Simulation summary

formula, space group, system, theory, remark, result
Ge3N4, #141, "Mn incorporated on the Ge sublattice (6-fold site), 1 out of 12", PBEsol, -, total spin magnetic moment of the cell 3 Bohr magnetons; maximum site-projected spin moment 2.485 Bohr magnetons
InTeI, C2/m, "S substituting for I, 1 in 12", r2SCAN+D3(BJ), -, total spin magnetic moment of the cell 1 Bohr magnetons; maximum site-projected spin moment 0.479 Bohr magnetons
TiCu2Al, Fm-3m, "Co substituting for Al, 1 in 8", r²SCAN, doubtful, total spin magnetic moment of the cell 2.342 Bohr magnetons
stannite SnZnAg2S4, -, "Pt incorporated on the Sn sublattice, 1 out of 4", r²SCAN, doubtful, total spin magnetic moment of the cell 0.444 Bohr magnetons; maximum site-projected spin moment 0.054 Bohr magnetons
HgCu2GeS3Se, #8, "Ga incorporated on the Hg sublattice, 1 out of 4", r2SCAN+D3(BJ)-ATM, doubtful, total spin magnetic moment of the cell 0.162 Bohr magnetons; maximum site-projected spin moment 0.010 Bohr magnetons
Ga2BaSiSe6, #1, "neutral vacancy on the Ga sublattice (site 2 of 2), 30-atom host supercell", r²SCAN, -, total spin magnetic moment of the cell 1 Bohr magnetons; maximum site-projected spin moment 0.369 Bohr magnetons
ZrSSe, #156, "Cl incorporated on the Se sublattice (site 5 of 5), 1 out of 15", LDA, doubtful, total spin magnetic moment of the cell 0.000 Bohr magnetons; maximum site-projected spin moment 0.000 Bohr magnetons
Fe2P2O7, C2/m, "neutral O vacancy (site 3 of 3), 33-atom cell", PBEsol, -, total spin magnetic moment of the cell 24 Bohr magnetons; maximum site-projected spin moment 3.497 Bohr magnetons
SnFeAg2Se4, #31, "Pb incorporated on the Sn sublattice, 1 out of 4", TM, -, total spin magnetic moment of the cell 0.071 Bohr magnetons; maximum site-projected spin moment 3.285 Bohr magnetons
Mg3Cd5Se8, Pm, "As substituting for Se (site 6 of 6), 1 in 16", r2SCAN+D3(BJ), -, total spin magnetic moment of the cell 1 Bohr magnetons; maximum site-projected spin moment 0.310 Bohr magnetons
GaCuSiO4, #24, "Al incorporated on the Si sublattice, 1 out of 4", r²SCAN, -, total spin magnetic moment of the cell 1 Bohr magnetons; maximum site-projected spin moment 0.243 Bohr magnetons
NiTa2O6, P42/mnm, "Mn substituting for Ni, 1 in 4", SOGGA, "doubtful: the moment doesn't fit the electron count, so bands are partly filled on this k-mesh", total spin magnetic moment of the cell 10.67 Bohr magnetons; maximum site-projected spin moment 4.194 Bohr magnetons
CaWO4, I41/a, "Y substituting for Ca, 25% Y", rSCAN, -, total spin magnetic moment of the cell 1 Bohr magnetons; maximum site-projected spin moment 0.353 Bohr magnetons
Mg2SiO4, I41/amd, "As substituting for Mg, 1 in 8", PBEsol, -, total spin magnetic moment of the cell 0.998 Bohr magnetons; maximum site-projected spin moment 0.307 Bohr magnetons
alpha-TcCl3, -, "Fe incorporated on the Tc sublattice, 1 out of 6", HSE06+D3(BJ), doubtful, total spin magnetic moment of the cell 1 Bohr magnetons
AmSb, R-3m, "Pb substituting for Sb, 1 in 14", PBEsol, -, total spin magnetic moment of the cell 0.000 Bohr magnetons; maximum site-projected spin moment 6.225 Bohr magnetons
thortveitite-type In2Ge2O7, C2/m, "C substituting for O (site 2 of 3), 7.14% C", PBEsol, -, total spin magnetic moment of the cell 2 Bohr magnetons; maximum site-projected spin moment 0.954 Bohr magnetons
CaGe2O5, #2, "Re incorporated on the Ca sublattice, 1 out of 4", OFR2, -, total spin magnetic moment of the cell 3.074 Bohr magnetons; maximum site-projected spin moment 2.613 Bohr magnetons
RuLi2Na2O4, #12, "Pb incorporated on the Li sublattice, 1 out of 6", PBEsol, not the ground state, total spin magnetic moment of the cell 5 Bohr magnetons; maximum site-projected spin moment 1.109 Bohr magnetons
AgGeAsO5, C2/c, "neutral Ge vacancy, 32-atom cell", r2SCAN+D3(BJ)-ATM, -, total spin magnetic moment of the cell 0.000 Bohr magnetons; maximum site-projected spin moment 0.424 Bohr magnetons
ordered Hf0.75Zr0.25O2, #6, "N incorporated on the O sublattice (site 2 of 8), 1 out of 16", BEEF-vdW, -, total spin magnetic moment of the cell 0.999 Bohr magnetons; maximum site-projected spin moment 0.514 Bohr magnetons
ilmenite NiTiO3, R-3, "Y substituting for Ti, 1 in 8", PBEsol, not the ground state, total spin magnetic moment of the cell 15 Bohr magnetons; maximum site-projected spin moment 1.490 Bohr magnetons
scheelite-type VScO4, #88, "Nb incorporated on the Sc sublattice, 1 out of 8", PBEsol+U, -, total spin magnetic moment of the cell 1.999 Bohr magnetons; maximum site-projected spin moment 0.982 Bohr magnetons
Al4NiCo3, #123, "neutral vacancy on the Al sublattice (next to 8 Co), 32-atom host supercell", HSE12s, doubtful, total spin magnetic moment of the cell 12.4 Bohr magnetons